First-principles data

r²SCAN+rVV10 predicts that In3SbS4 in I-42d has a formation energy per atom of -0.59 eV/atom.
r²SCAN+rVV10 predicts that monoclinic CoGa2VTe6 in P2_1/m has a V/N of 28.1 Å³ per atom.